Simulation summary

orthorhombic Cs<sub>2</sub>TaNiS<sub>4</sub> [Fddd] by r²SCAN+rVV10 → mean Bader charge (Cs) 0.83 e, mean Bader charge (Ni) 0.49 e, mean Bader charge (Ta) 1.96 e, mean Bader charge (S) -1.03 e
trigonal TlFePuO<sub>6</sub> [P-31c] by DFT-r2SCAN → distance to the next valence band of its spin 0.52 eV
Ca2InGa2 [Cmmm] by DFT-r2SCAN → elastic constant (C44) 36.8 GPa, elastic constant (C55) 44.1 GPa, elastic constant (C66) 43.9 GPa
orthorhombic LiNb<sub>4</sub>O<sub>6</sub> [Pmmm] by DFT-r2SCAN → plasma frequency 3.33 eV, rms Fermi velocity 4.69 ×10⁵ m/s, resistivity times mean free path 21.7 ×10⁻¹⁶ Ω m², lowest plasma frequency 3.23 eV, highest plasma frequency 3.43 eV, resistivity times mean free path along best axis 20.6 ×10⁻¹⁶ Ω m²
monoclinic K<sub>3</sub>La<sub>2</sub>PrO<sub>6</sub> [C2/m] by DFT-r2SCAN → electron density of states mass 1.8 m_e, effective density of conduction states at 300 K 5.9e+19 per cm³, distance to the next conduction band 0.43 eV, hole mass 3.8 m_e, hole density of states mass 10 m_e, effective density of valence states at 300 K 8.2e+20 per cm³
MgNiIn4 [Cmcm] by DFT-r2SCAN → reflectance (450 nm) 71 %, reflectance (550 nm) 73 %, reflectance (633 nm) 73 %, reflectance (650 nm) 72 %
monoclinic Na<sub>2</sub>VCl<sub>6</sub> [P2<sub>1</sub>/c] by r²SCAN+U → effective density of valence states at 300 K 5.2e+20 per cm³, distance to the next valence band of its spin 0.00 eV, distance to the valence top of the other spin 0.38 eV
cubic Fr<sub>4</sub>NaHg<sub>3</sub>F<sub>12</sub> [Im-3m] by DFT-r2SCAN → computed band gap with spin-orbit coupling 0.00 eV
rhombohedral Sc<sub>2</sub>Cu<sub>7</sub> [R-3m] by DFT-r2SCAN → formation energy -0.17 eV per atom
triclinic AgC<sub>4</sub>NH<sub>3</sub>I [P-1] by r²SCAN+rVV10 → field gradient Vzz (I) -22.4 ×10²¹ V/m², field gradient's asymmetry (I) 0.88, quadrupole coupling size (I) 373 MHz, highest NQR line (I) 101 MHz
hexagonal Nb<sub>2</sub>FeAl<sub>3</sub> [P6<sub>3</sub>/mmc] by DFT-r2SCAN → interband ε2 (3 eV) 17, interband ε2 (5 eV) 7.9
monoclinic BaSr<sub>3</sub>P<sub>2</sub>Br<sub>2</sub> [Cm] by r²SCAN+rVV10 → nearest neighbours (Sr–P) 3.00 Å, nearest neighbours (Ba–P) 3.12 Å, nearest neighbours (Sr–Br) 3.28 Å
Cs2CrCl5·4H2O [C2/c] by DFT-HSE06 → computed least direct gap 4.69 eV
rhombohedral MnRh<sub>3</sub>Zn<sub>3</sub> [R-3m] by DFT-r2SCAN → volume 14.9 Å³ per atom
NbI4 [Cmc21] by r²SCAN+rVV10 → field gradient Vzz (Nb) 2.08 ×10²¹ V/m², field gradient's asymmetry (Nb) 0.53, quadrupole coupling size (Nb) 16.1 MHz, highest NQR line (Nb) 2.62 MHz
CaYMgAl [P4mm] by DFT-r2SCAN → permittivity at 633 nm (ε1) -4.6, permittivity at 633 nm (ε2) 16